Calculated properties

| formula | case | theory | remark | ε_vert(-1 → 0) − E_VBM of 4H-SiC [eV] | energy gained by relaxing the defect in charge state 0 from the geometry of charge state -1 [eV] | total mass-weighted displacement, 0/-1 [amu^½ Å] |
|---|---|---|---|---|---|---|
| interstitial C near the interface between nitrided SiO₂ and the polar faces of 4H-SiC | 0.6 Å into the amorphous SiO2 from interface 2, the C face, (000-1), of 4H-SiC against nitrided SiO2, bonded to 1 C + 3 Si at charge +2, bonded to 1 C + 2 Si at charge -4 | HSE06 | one site in one model; one charge is only metastable; includes a wider rearrangement of the stack; the defect moves or rebonds away from this site; this method missed its lab check; includes rebonding | 1.76 | 1.43 | 16.0 |